Simulation summary

In experiments on K2Sn2O3 (rhombohedral, R-3m), the density is 3.98 g/cm³. r2SCAN+rVV10 gives K2Sn2O3 in #155 a density of 4.16 g/cm³, an energy above competing phases of 8 meV/atom and a cohesive energy of 4.10 eV/atom.
r2SCAN gives Ca2Mo3O8 in #186 a density of 5.04 g/cm³, an energy above competing phases of 35 meV/atom and a cohesive energy of 5.88 eV/atom.
r2SCAN+rVV10 predicts that GeAs2O7 in #167 has a density of 4.15 g/cm³, an energy above competing phases of 19 meV/atom and a cohesive energy of 4.45 eV/atom.
r2SCAN predicts that NaLiMg3W5N10 in #6 has a density of 9.65 g/cm³, an energy above competing phases of 29 meV/atom, a cohesive energy of 5.68 eV/atom and a states at Fermi level of 0.14 per eV per atom.
In the lab, PbDyCuSe3 (orthorhombic) shows a density of 7.734 g/cm³ (calculated from X-ray cell). r2SCAN gives PbDyCuSe3 in #62 a density of 7.65 g/cm³ and an energy above competing phases of -10 meV/atom.
r2SCAN predicts that potassium hexafluorovanadate(V) (KVF6) in #206 has a density of 2.77 g/cm³, an energy above competing phases of 10 meV/atom and a cohesive energy of 4.41 eV/atom.
r2SCANh predicts that PaCoSn in F-43m has a density of 10.51 g/cm³ and an energy above competing phases of -72 meV/atom.
r2SCAN+rVV10 predicts that Rb2Nb40Sb11Te4I2 in #44 has a density of 7.81 g/cm³, an energy above competing phases of 69 meV/atom, a cohesive energy of 5.77 eV/atom and a states at Fermi level of 0.39 per eV per atom.
r2SCAN gives Ti2PdBi in #139 a density of 7.64 g/cm³, a cohesive energy of 4.12 eV/atom and a states at Fermi level of 0.763 per eV per atom.
r2SCAN+rVV10 gives Cs20Li2Ag8BiTa9Te40 in #22 a density of 5.40 g/cm³, an energy above competing phases of 16 meV/atom and a cohesive energy of 3.58 eV/atom.
r2SCAN gives Nd2Ni2Al in #71 a density of 7.18 g/cm³, an energy above competing phases of 3 meV/atom and a states at Fermi level of 0.68 per eV per atom.
r2SCAN predicts that Ti5Nb4Pt6B18 in #187 has a density of 9.57 g/cm³, an energy above competing phases of 102 meV/atom, a cohesive energy of 6.65 eV/atom and a states at Fermi level of 0.30 per eV per atom.